Calculated properties

Experiment gives PbF2 (orthorhombic, Pnma) a formation enthalpy of -679 kJ/mol. Within DFT-PBEsol, PbF2 (P6_3mc) is found to have a formation energy of -2.28 eV/atom.